Simulation summary

Task: estimate the SevenNet-l3i5 (machine-learned potential) result for Sn₂Pb₃STe₄ (space group C2/m).
Answer: K_0 39 GPa

Task: estimate the HSE result for BaAgAl₂ (space group R3̄m).
Answer: K_0 42 GPa

Task: estimate the MACE-MPA-0 (machine-learned potential) result for In₅Te₆ (space group C2/m).
Answer: K_0 29 GPa

Q: What does MACE-MPA-0 (machine-learned potential) give for MnCd₂Bi₃S₆ (space group C2/m) (remark: not the ground state)?
A: The K_0 is 51 GPa.

Task: estimate the GGA-PBEsol result for Zr₃NbFe₂ (space group P4/mmm).
Answer: K_0 155 GPa

Task: estimate the SOGGA11 result for BaGe2 (space group P6/mmm).
Answer: K_0 34 GPa

Task: estimate the MACE-MPA-0 (machine-learned potential) result for CdPtSn (space group F-43m).
Answer: K_0 77 GPa

Task: estimate the PET-OMat-S (machine-learned potential) result for AgAlSTe (space group I2₁2₁2₁).
Answer: K_0 44 GPa

Task: estimate the PET-OMat-S (machine-learned potential) result for W₄Cr₃ReSn₄ (space group Amm2).
Answer: K_0 136 GPa

Q: What does r²SCAN give for ScSH (space group P6̄m2)?
A: The K_0 is 112 GPa.

Q: What does GGA-PBEsol give for rubidium hydrogen selenide (RbHSe) (space group P2₁/m)?
A: The K_0 is 12 GPa.

Task: estimate the r²SCAN result for CuNi₇Sn₈ (space group P3̄m1).
Answer: K_0 121 GPa

Q: What does optB86b-vdW give for Re₃Si (space group Fm3̄m)?
A: The K_0 is 322 GPa.

Task: estimate the optPBE-vdW result for cadmium oxide (CdO) (space group Fm3̄m).
Answer: K_0 126 GPa
In the lab, CdO (Fm-3m) shows a bulk modulus of 140 GPa.

Q: What does PET-OMAD-S (machine-learned potential) give for RbBeAs (space group P6₃/mmc)?
A: The K_0 is 41 GPa.

Q: What does r²SCAN give for Nb4MoGa (space group P4/mcc)?
A: The K_0 is 174 GPa.